With DFT (PBEsol), we obtain for Au2GeS3 (space group Cc) an average Au-site bond length (4 nearest neighbors) of 2.564 Å.